First-principles data

According to PBEsol, the band of the C-C stretch of CH3 bonded to C (mixed with the N-C stretch of CH2 bonded to C and N; the lower in wavenumber of 2 such; one mode per cell) at the reacting site before the step (O)2Hf(NEtMe)2* + H2O → (O)2Hf(NEtMe)(OH)* + HNEtMe (earlier: Hf(NEtMe)4 binds at O-H and loses NEtMe as HNEtMe, then the grafted group loses NEtMe as HNEtMe to another O-H) on a-SiO2 terminated by OH at an areal density of 4.1 nm⁻² (1.5 nm² cell) (remark: not checked against measurements; one small patch, and a learned potential made the glass; rough, from few k-points) has an in-plane infrared intensity I_x + I_y per cell of 57 km/mol.
According to PBEsol, the band of the bend of CH bonded to two C (mixed with the C-C stretch of CH bonded to two C; the 4th highest in wavenumber of 9 such; one mode per cell) at the reacting site after the step Si-H* + SiPh(OMe)3 → Si-SiPh(OMe)2* + MeOH on Si(100)-(2×1), with one H on each dimer atom (1.2 nm² cell) (remark: not checked against measurements; the product may have lower forms; rough, from few k-points) has an in-plane infrared intensity I_x + I_y per cell of 3.7 km/mol.
At the PBEsol level, the band of the skeletal bend at C bonded to three C and N (mixed with the rock of CH3 bonded to C; the highest in wavenumber of 3 such; one mode per cell) at the reacting site before the step O-SiH2(NHtBu)* + H2O → O-SiH2(OH)* + tBuNH2 (earlier: SiH2(NHtBu)2 binds at O-H and loses NHtBu as tBuNH2) on a-InGaZnO4 terminated by OH at an areal density of 6.9 nm⁻² (1.2 nm² cell) (remark: not checked against measurements; one small patch, and a learned potential made the glass; rough, from few k-points) shows an in-plane infrared intensity I_x + I_y per cell of 6.6 km/mol.
According to r2SCAN+rVV10, the band of the Si-N stretch of NH bonded to Ru and Si (one mode per cell) at the reacting site after the step N-H* + Ru(EtCp)(dmpd) → N-Ru(EtCp)* + Hdmpd (dmpd = 2,4-dimethylpentadienyl) on (0001) face of beta-Si3N4 carrying 6.0 NH2 sites and 6.0 NH sites per nm² (1.5 nm² cell) (remark: not checked against measurements; the product may have lower forms) has an infrared intensity per cell for polarization perpendicular to the surface of 44 km/mol.